DFT results

RPBE predicts that atomic hydrogen on the bare Ag(111) surface (θ = 0.87 nm⁻²) has a shortest adsorbate–surface H–Ag distance of 1.93 Å.